First-principles data

ZrAgNaCl6 (P-31c, #163) / r2SCAN+rVV10 shifted to the HSE06 gap / refractive index at long wavelengths 1.85 / electronic permittivity 3.41 / refractive index at 589 nm 1.89 / birefringence at long wavelengths 0.030 / birefringence at 589 nm 0.037 / Abbe number 24
LaPu2N4 (Cmc21) / r2SCAN shifted to the HSE06 gap / refractive index at long wavelengths 3.39 / electronic permittivity 11.5 / refractive index at 589 nm 3.38 / birefringence at long wavelengths 0.303 / birefringence at 589 nm 0.704 / onset of direct absorption at 1 per μm 1.12 eV
U3MgNa4N8 (R-3m, #166) / r2SCAN shifted to the HSE06 gap with spin–orbit coupling / refractive index at long wavelengths 2.48 / electronic permittivity 6.13 / refractive index at 589 nm 2.66 / birefringence at long wavelengths 0.475 / birefringence at 589 nm 0.587 / onset of direct absorption at 1 per μm 2.64 eV
YAgW2O8 (P2/c) / r2SCAN shifted to the HSE06 gap / refractive index at long wavelengths 2.20 / electronic permittivity 4.82 / refractive index at 589 nm 2.28 / birefringence at long wavelengths 0.162 / birefringence at 589 nm 0.191 / Abbe number 19
PuPaGe2O8 (I-4m2, #119) / r2SCAN shifted to the HSE06 gap / refractive index at long wavelengths 2.14 / electronic permittivity 4.59 / refractive index at 589 nm 2.39 / birefringence at long wavelengths 0.039 / birefringence at 589 nm 0.139 / onset of direct absorption at 1 per μm 1.91 eV
PtInF6 (P-1) / r2SCAN shifted to the HSE06 gap / refractive index at long wavelengths 1.67 / electronic permittivity 2.80 / refractive index at 589 nm 1.71 / birefringence at long wavelengths 0.056 / birefringence at 589 nm 0.076 / Abbe number 22
Ba2Ag2Te3 (C2/m) / r2SCAN+rVV10 shifted to the HSE06 gap / refractive index at long wavelengths 2.70 / electronic permittivity 7.28 / refractive index at 589 nm 3.10 / birefringence at long wavelengths 0.112 / birefringence at 589 nm 0.176 / onset of direct absorption at 1 per μm 2.17 eV
Mn2O(PO4) (Pnma) / r2SCAN+U shifted to the HSE06 gap / refractive index at long wavelengths 1.94 / electronic permittivity 3.78 / refractive index at 589 nm 2.17 / birefringence at long wavelengths 0.137 / birefringence at 589 nm 0.133 / onset of direct absorption at 1 per μm 2.17 eV